Calculations on DyBe$_{13}$ intermetallic [Fm$\bar{3}$c] with DFT-r2SCAN yield an average Bader charge of Dy of 1.49 e and an average Bader charge of Be of -0.11 e.